## rock-salt silver bromide
revTPSS results
zone-centre transverse optical phonon frequency: 86.8 1/cm
measured: zone-centre TO phonon 80 cm⁻¹ (infrared reflectivity oscillator fit)

## B1 rubidium chloride
revPBE results
zone-centre transverse optical phonon frequency: 84.8 1/cm
measured: zone-centre TO phonon 116 cm⁻¹ (infrared reflectivity oscillator fit)

## spinel mercury chromium sulfide
DFT-HSE06 results
remark: the highest polar mode's
zone-centre transverse optical phonon frequency: 368 1/cm

## rock-salt BaSe [Fm-3m]
PBE+D3 results
zone-centre transverse optical phonon frequency: 108 1/cm
measured: zone-centre TO phonon 100 cm⁻¹